Co₂SiP (space group P2₁/c), (010) slab, spin-paired calculation | r2SCAN meta-GGA | E_vac − E_F 4.88 eV
ZrHf₂CaN₄ (space group P2/m), (111) slab | r2SCAN meta-GGA | E_vac − E_F 1.78 eV
La₃GeSe₂ (space group Immm), (010) slab | r2SCAN meta-GGA | E_vac − E_F 2.67 eV
Mg₁₇Si₁₂ (space group I-43m), (110) slab | r2SCAN meta-GGA | E_vac − E_F 3.70 eV
TlCoWTa (space group I4/mmm), (001) slab | r2SCAN meta-GGA | E_vac − E_F 4.35 eV
Nb₃Hf₅Sc₂C₁₀ (space group P2₁/m), (201) slab | r2SCAN meta-GGA | E_vac − E_F 3.88 eV
Zr₃Si₂ (space group P4/mbm), (201) slab | r2SCAN meta-GGA | E_vac − E_F 3.94 eV
Fe3CoAl4 (space group P4/mmm), (104) surface | r2SCAN meta-GGA | E_vac − E_F 4.59 eV
GaOsSc₂ (space group Fm-3m), (311) slab | r2SCAN meta-GGA | E_vac − E_F 3.61 eV
Ti2Ge2Nb2N3 (space group P-3m1), (0001) surface | r2SCAN meta-GGA | E_vac − E_F 5.48 eV
Mo3Ni20B6 (space group Fm-3m), (311) surface, no spin | r2SCAN meta-GGA | E_vac − E_F 4.96 eV
V₂Ti₄O₉ (space group P-3c1), (10-14) slab | r2SCAN meta-GGA | E_vac − E_F 3.81 eV
GaNb₃Si₅ (space group Cmcm), (010) slab | r2SCAN meta-GGA | E_vac − E_F 4.45 eV
Ni₂Lu₂O₇ (space group Fd-3m), (211) slab, spin-paired calculation | r2SCAN meta-GGA | E_vac − E_F 5.34 eV
Zr2Ni6Rh (space group C2/m), (130) surface | r2SCAN meta-GGA | E_vac − E_F 4.27 eV
PdRe₂Ta₅ (space group P4/mmm), (113) slab | r2SCAN meta-GGA | E_vac − E_F 4.36 eV
Mg₂Sc (space group P-3m1), (0001) slab | r2SCAN meta-GGA | E_vac − E_F 3.96 eV
PdMo₂B₂ (space group Pmmn), (001) slab | r2SCAN meta-GGA | E_vac − E_F 4.75 eV
PtWSi₄ (space group Cmce), (110) slab | r2SCAN meta-GGA | E_vac − E_F 4.81 eV
ZnHf (space group R-3m), (11-20) slab | r2SCAN meta-GGA | E_vac − E_F 4.38 eV
GaMgBa (space group P4/nmm), (001) slab | r2SCAN meta-GGA | E_vac − E_F 2.02 eV
OsW₂N (space group P6₃/mmc), (10-11) slab | r2SCAN meta-GGA | E_vac − E_F 4.92 eV
Hf₆Ra₂N₉ (space group P-31m), (0001) slab | r2SCAN meta-GGA | E_vac − E_F 2.62 eV
AcSi₂ (space group P6/mmm), (11-22) slab | GGA-PBEsol | E_vac − E_F 3.44 eV
Hg₂Ag₃Sc (space group P2₁/m), (10-1) slab | r2SCAN meta-GGA | E_vac − E_F 4.26 eV
Nb₃K₂S₆ (space group P6₃/mcm), (0001) slab | r2SCAN meta-GGA | E_vac − E_F 1.25 eV
AuIrTa (space group Pnma), (010) slab | r2SCAN meta-GGA | E_vac − E_F 5.12 eV
Nb₇C₆ (space group R-3), (12-32) slab | r2SCAN meta-GGA | E_vac − E_F 3.65 eV
Al₆Fe₅ (space group Immm), (100) slab | r2SCAN meta-GGA | E_vac − E_F 4.47 eV
ZnCu₂Zr (space group Fm-3m), (210) slab | r2SCAN meta-GGA | E_vac − E_F 3.78 eV
SrZr2CN2 (space group R-3m), (10-14) surface | r2SCAN meta-GGA | E_vac − E_F 2.17 eV
W₃TaHf₂ (space group P-3m1), (10-12) slab | r2SCAN meta-GGA | E_vac − E_F 3.74 eV